DFT results

monoclinic sodium cyanamide (Na2CN2) in C2/m | r2SCAN meta-GGA | volume 13 A^3/atom
rhombohedral mercury lead chloride HgPbCl6 in R-3 | DFT (PBEsol) (remark: doubtful: two programs disagree under PBEsol) | orientationally averaged effective hole mass (harmonic average) 1.977 m_0
Sn2PtS6 in P-31m | r2SCAN meta-GGA (remark: doubtful) | orientationally averaged effective hole mass (harmonic average) 1.351 m_0
monoclinic Al2 As1 B2 N1 P2 in C2 | DFT (PBEsol) | polycrystalline shear modulus in the Voigt-Reuss-Hill approximation 81.59 GPa | VRH Young's modulus 204.4 GPa | highest Γ-point phonon frequency of the simulation cell 846.4 cm^-1 | ΔH_mix relative to B2Al2NP3 (C2) and B2Al2NAs3 (C2) -19.16 meV/atom | VRH Poisson's ratio 0.252 | polycrystalline longitudinal elastic wave velocity v_l 8.444 km s⁻¹
rhombohedral zinc metasilicate (ZnSiO3) in R3c | HSE06+BSE | n_BSE(589 nm) 1.940; vs measured: ZnSiO3 (amorphous): refractive index = 1.65 (at 589 nm)
RbRhSe2 in R-3m | DD-r2SCANH | calculated band gap E_g 1.6 eV
CsAuCdSe2 in Cmme | PET-OMAD-S (machine-learned potential) | polycrystalline shear modulus in the Voigt-Reuss-Hill approximation 6.45 GPa | VRH Young's modulus 17.37 GPa | VRH Poisson's ratio 0.346 | polycrystalline longitudinal elastic wave velocity v_l 2.024 km s⁻¹ | transverse acoustic velocity v_T in polycrystalline form 0.983 km s⁻¹ | Debye temperature Θ_D from the average sound velocity 106.0 K
cubic Sr-La-Ag-In compound SrLaAgIn in F-43m | WC | heat of formation -0.4 eV atom⁻¹